We ran r²SCAN on Co2IrH5 (space group P1, triclinic) and found that its magnetic moment is 0.00 Bohr magnetons per atom.

When copper germanate (CuGeO3) (space group P2_1/c, monoclinic) is calculated with r²SCAN (remark: the magnetic order is undecided), the magnetic moment is 0.00 Bohr magnetons per atom.